DFT results

r2SCAN+rVV10 with independent particles and HSE06's gap gives GaO (Cmc2₁, No. 36) an ion-clamped dielectric constant within the independent-particle approximation (IPA) of 3.83, an Abbe number of 15.3, a difference in optical absorption threshold between polarizations of 1.47 eV, a photovoltaic efficiency limit for an absorber thickness of 500 nm of 4.7 % and an absorption coefficient at 589 nm of 0.00 per μm.
an independent-particle absorption spectrum (r2SCAN+rVV10, shifted to HSE06's gap) predicts that In₃LiBr₆ (P2₁/c, No. 14) has an ion-clamped dielectric constant within the independent-particle approximation (IPA) of 4.71, an IPA birefringence Δn(0) in the static limit of 0.021, an independent-particle refractive index in the long-wavelength limit of 2.17, a difference in optical absorption threshold between polarizations of 0.31 eV and a calculated offset of the absorption edge above Eg of 0.39 eV.
r2SCAN with independent particles and HSE06's gap gives SnHgF₆ (R3̄, No. 148) an ion-clamped dielectric constant within the independent-particle approximation (IPA) of 2.37, an Abbe number of 51.0, a difference in optical absorption threshold between polarizations of 0.07 eV and an absorption coefficient at 589 nm of 0.00 per μm.
r2SCAN+rVV10 with independent particles and HSE06's gap gives rhombohedral K2Sn2O3 (R-3m) (gap: HSE06, wavelength: 589, thickness: 500) an ion-clamped dielectric constant within the independent-particle approximation (IPA) of 4.65.
r2SCAN+rVV10 with independent particles and HSE06's gap predicts that K2NiP2 (Cmcm) has an ion-clamped dielectric constant within the independent-particle approximation (IPA) of 6.88, a difference in optical absorption threshold between polarizations of 0.20 eV, a photovoltaic efficiency limit for an absorber thickness of 500 nm of 18.9 % and an absorption coefficient at 589 nm of 1.51 per μm.
r2SCAN+rVV10 with independent particles and HSE06's gap gives rhombohedral graphitic C₃N₄ an ion-clamped dielectric constant within the independent-particle approximation (IPA) of 4.48, an Abbe number of 20.1, a photovoltaic efficiency limit for an absorber thickness of 500 nm of 3.4 % and an absorption coefficient at 589 nm of 0.00 per μm.
r2SCAN+rVV10 with independent particles and HSE06's gap predicts that Cd₂P₂Se₆ (R3̄, No. 148) has an ion-clamped dielectric constant within the independent-particle approximation (IPA) of 7.31, a difference in optical absorption threshold between polarizations of 0.37 eV, a photovoltaic efficiency limit for an absorber thickness of 500 nm of 7.0 % and an absorption coefficient at 589 nm of 0.00 per μm.
r2SCAN with independent particles and HSE06's gap gives NbOBr₂ (P1̄, No. 2) (gap: HSE06, wavelength: 589, thickness: 500) an ion-clamped dielectric constant within the independent-particle approximation (IPA) of 5.73.
r2SCAN+rVV10 with independent particles and HSE06's gap gives PdK₂C₂ (P3̄m1, No. 164) an ion-clamped dielectric constant within the independent-particle approximation (IPA) of 4.91, a difference in optical absorption threshold between polarizations of 0.69 eV, a photovoltaic efficiency limit for an absorber thickness of 500 nm of 15.8 % and an absorption coefficient at 589 nm of 0.00 per μm.
r2SCAN with independent particles and G0W0's gap predicts that TiGaO₃I (R3̄, No. 148) has an ion-clamped dielectric constant within the independent-particle approximation (IPA) of 3.36.
an independent-particle absorption spectrum (r2SCAN, shifted to HSE06's gap) gives GaLuSeS (R3m, No. 160) an ion-clamped dielectric constant within the independent-particle approximation (IPA) of 7.94, an IPA birefringence Δn(0) in the static limit of 0.099, an independent-particle refractive index in the long-wavelength limit of 2.82, a difference in optical absorption threshold between polarizations of 0.25 eV and a calculated offset of the absorption edge above Eg of 1.42 eV.
r2SCAN+rVV10 with independent particles and HSE06's gap predicts that BaNa₂Rb₂P₂ (R3̄m, No. 166) has an ion-clamped dielectric constant within the independent-particle approximation (IPA) of 7.84, a difference in optical absorption threshold between polarizations of 0.33 eV and an absorption coefficient at 589 nm of 10.56 per μm.
r2SCAN with independent particles and HSE06's gap predicts that Sb₈O₁₁ (Imm2, No. 44) has an ion-clamped dielectric constant within the independent-particle approximation (IPA) of 4.72, a difference in optical absorption threshold between polarizations of 0.64 eV, a photovoltaic efficiency limit for an absorber thickness of 500 nm of 7.2 % and an absorption coefficient at 589 nm of 0.00 per μm.
r2SCAN with independent particles and HSE06's gap gives tetragonal SrTiO3 (I4/mcm) an ion-clamped dielectric constant within the independent-particle approximation (IPA) of 4.97, an Abbe number of 18.2, a difference in optical absorption threshold between polarizations of 0.02 eV and an absorption coefficient at 589 nm of 0.00 per μm. Experimentally, SrTiO3 (Pm-3m) has an electronic permittivity of 6.2 (from n squared).
r2SCAN with independent particles and HSE06's gap predicts that AgMoO2(AsO4) (Pbca) has an ion-clamped dielectric constant within the independent-particle approximation (IPA) of 4.36, an Abbe number of 13.1, a difference in optical absorption threshold between polarizations of 0.12 eV, a photovoltaic efficiency limit for an absorber thickness of 500 nm of 4.3 % and an absorption coefficient at 589 nm of 0.00 per μm.
r2SCAN+D4 with independent particles and r2SCAN+D4's gap predicts that paraelectric SbSI has an ion-clamped dielectric constant within the independent-particle approximation (IPA) of 10.02 and a difference in optical absorption threshold between polarizations of 0.12 eV. In the lab, SbSI (phase not stated) shows an electronic permittivity of 10 (along c, 295 K).
r2SCAN+rVV10 with independent particles and HSE06's gap predicts that Au₂Cs₂BrCl₅ (I4mm, No. 107) has an ion-clamped dielectric constant within the independent-particle approximation (IPA) of 8.11, a difference in optical absorption threshold between polarizations of 0.76 eV and an absorption coefficient at 589 nm of 48.76 per μm.
r2SCAN+rVV10 with independent particles and HSE06's gap predicts that GeSe (Cmc2₁, No. 36) has an ion-clamped dielectric constant within the independent-particle approximation (IPA) of 25.54, a difference in optical absorption threshold between polarizations of 0.08 eV, a photovoltaic efficiency limit for an absorber thickness of 30 nm of 21.6 % and an absorption coefficient at 589 nm of 68.22 per μm.
r2SCAN with independent particles and HSE06's gap gives SrTi2SnO6 (R3m) an ion-clamped dielectric constant within the independent-particle approximation (IPA) of 5.66, a difference in optical absorption threshold between polarizations of 0.15 eV, a photovoltaic efficiency limit for an absorber thickness of 500 nm of 5.7 % and an absorption coefficient at 589 nm of 0.00 per μm.
r2SCAN+rVV10 with independent particles and r2SCAN+rVV10's gap predicts that Pt₄Th₃Sb₄ (I4̄2m, No. 121) has an ion-clamped dielectric constant within the independent-particle approximation (IPA) of 20.59 and a difference in optical absorption threshold between polarizations of 0.03 eV.
r2SCAN+rVV10 with independent particles and HSE06's gap predicts that CdCuRbI₆ (P2, No. 3) has an ion-clamped dielectric constant within the independent-particle approximation (IPA) of 6.24 and a photovoltaic efficiency limit for an absorber thickness of 500 nm of 26.5 %.
r2SCAN+rVV10 with independent particles and HSE06's gap gives IrGa₃SeS₂ (Cm, No. 8) (gap: HSE06, wavelength: 589, thickness: 500) an ion-clamped dielectric constant within the independent-particle approximation (IPA) of 9.62.
r2SCAN with independent particles and HSE06's gap predicts that Sn₈Ga₅KO₁₆ (I4̄, No. 82) has an ion-clamped dielectric constant within the independent-particle approximation (IPA) of 3.58, an Abbe number of 12.7, a difference in optical absorption threshold between polarizations of 0.19 eV, a photovoltaic efficiency limit for an absorber thickness of 500 nm of 2.4 % and an absorption coefficient at 589 nm of 0.00 per μm.
r2SCAN with independent particles and HSE06's gap gives MgCuF₅ (C2/c, No. 15) an ion-clamped dielectric constant within the independent-particle approximation (IPA) of 2.78, an Abbe number of 8.9, a difference in optical absorption threshold between polarizations of 0.12 eV and an absorption coefficient at 589 nm of 0.00 per μm.
r2SCAN+rVV10 with independent particles and HSE06's gap gives layered NbLiO₂ an ion-clamped dielectric constant within the independent-particle approximation (IPA) of 7.79, a difference in optical absorption threshold between polarizations of 0.52 eV, a photovoltaic efficiency limit for an absorber thickness of 500 nm of 14.1 % and an absorption coefficient at 589 nm of 0.00 per μm.
r2SCAN with independent particles and HSE06's gap gives RbBrF₆ (R3̄m, No. 166) an ion-clamped dielectric constant within the independent-particle approximation (IPA) of 2.88, an Abbe number of 22.5, a difference in optical absorption threshold between polarizations of 0.00 eV and an absorption coefficient at 589 nm of 0.00 per μm.
r2SCAN with independent particles and HSE06's gap gives BaSn₄O₈B₂ (C2/c, No. 15) an ion-clamped dielectric constant within the independent-particle approximation (IPA) of 4.18, a difference in optical absorption threshold between polarizations of 0.90 eV, a photovoltaic efficiency limit for an absorber thickness of 500 nm of 6.9 % and an absorption coefficient at 589 nm of 0.13 per μm.
r2SCAN+rVV10 with independent particles and r2SCAN+rVV10's gap predicts that InGaSe2 (R3m) has an ion-clamped dielectric constant within the independent-particle approximation (IPA) of 8.01 and a difference in optical absorption threshold between polarizations of 1.01 eV.
r2SCAN+rVV10 with independent particles and HSE06's gap gives Sn₂TeI₂ (R3̄m, No. 166) an ion-clamped dielectric constant within the independent-particle approximation (IPA) of 12.41, a difference in optical absorption threshold between polarizations of 0.09 eV and an absorption coefficient at 589 nm of 14.49 per μm.
r2SCAN+rVV10 with independent particles and r2SCAN+rVV10's gap gives AlInSe₂ (R3m, No. 160) an ion-clamped dielectric constant within the independent-particle approximation (IPA) of 7.21 and a difference in optical absorption threshold between polarizations of 0.73 eV.
an independent-particle absorption spectrum (r2SCAN, shifted to HSE06's gap) predicts that RhSeBr (P6₃mc, No. 186) has an ion-clamped dielectric constant within the independent-particle approximation (IPA) of 9.64, a difference in optical absorption threshold between polarizations of 0.02 eV and a calculated offset of the absorption edge above Eg of 0.30 eV.
r2SCAN+rVV10 with independent particles and HSE06's gap gives Ag4I3Br (Pm-3m) (gap: HSE06, wavelength: 589, thickness: 500) an ion-clamped dielectric constant within the independent-particle approximation (IPA) of 6.04.